DFT (r2SCAN) gives Sn3BiTe4 in R-3m a unit-cell parameter a of 4.621 Å, a cell length c of 42.19 Å, a volumetric mass density of 6.867 g/cm³, an average nearest-neighbor distance of 3.186 Å and a shortest nearest-neighbor distance of 3.173 Å.
vdW-DF-C09 predicts that BrH4Sb in P4/nmm, No. 129 has a bulk elastic modulus of 25 GPa.
SevenNet-l3i5 (machine-learned potential) gives Co substituting for Cu (next to 8 Cu and 4 Pt) in AuCu5Pt2 in I4/mmm, No. 139 (1 in every 20 substituted) a substitution energy E_sub of 0.68 eV.
DFT (PBEsol) predicts that Mn2Fe5Co in I4/mmm has a density of states within about 0.4 eV of the Fermi energy of 1.211 states/eV per atom, a spin polarisation of the electronic states near the Fermi level of 33.52 % and a largest single-site spin moment (m_max) of 2.090 μB.
DFT (r2SCAN) predicts that B3CMo4Ta2 in Amm2, No. 38 has a density of states within about 0.4 eV of the Fermi energy of 0.500 states/eV per atom.
DFT (LDA) gives the (100) surface of GaPtS in P2_1, No. 4 (11.0 Å thick layer) (remark: doubtful: it includes the strain energy of another functional's geometry) a γ_surf of 0.80 J/m^2.
SevenNet-0 (machine-learned potential) predicts that HfO6SnSr2 in I4/m, No. 87 has a volume of 13.8 Å³/atom.
Stillinger-Weber (force field) predicts that Cd2Hg2ZnS5 in I-4m2 has a c44 of 24.34 GPa, a Voigt-Reuss-Hill Poisson ratio ν_VRH of 0.326, a longitudinal sound speed in the polycrystalline material of 4.201 km/s, an aggregate shear-wave velocity VS of 2.135 km/s and a θD from the mean sound velocity of 247.6 K.
MS-PBEl predicts that a neutral Mg-on-Zn antisite in SrMg8Zn4 in C2/m (26-atom cell) (remark: doubtful) has a density of states within about 0.4 eV of the Fermi energy of 0.378 states/eV per atom.
DFT (r2SCAN) gives the (010) surface of Sc3Co2Si4 in C2/m (5.8 Å film) a calculated electronic band gap of 0.00 eV.
PET-MAD-S 1.6 (machine-learned potential) predicts that GaZn4Zr5 in P4/mmm, No. 123 has a lowest ω_opt(Γ) (< 0 if imaginary) of 52.88 cm⁻¹.
DFT (r2SCAN) gives the (100) surface of Hf3Se in I-4, No. 82 (10.8 Å thick layer) a workfunction of 3.33 eV.
DFT (PBEsol) predicts that BiLaPd6 in P4/mmm, No. 123 has a density of states within about 0.4 eV of the Fermi energy of 0.355 states/eV per atom.
HSE06+D3 gives Br6Mg2Ni in C2/m, No. 12 a largest single-site spin moment (m_max) of 1.614 μB.
DFT (r2SCAN) gives ScPtGa in P-6m2 a unit-cell parameter a of 4.342 Å and a cell length c of 3.190 Å.
DFT (PBEsol) gives Ru substituting for Rh in BO3Rh in R-3c, No. 167 (1 in every 8 substituted) a total spin moment per cell of 1 μB and a largest single-site spin moment (m_max) of 0.545 μB.